GdCl3 (Cmcm): theory against experiment

### Density
| source | value | notes |
|---|---|---|
| r²SCAN+rVV10 | 4.56 g/cm³ | calculated |
| r2SCAN | 4.31 g/cm³ | calculated |
| experiment | 4.515 g/cm³ | orthorhombic, 298 K, X-ray density |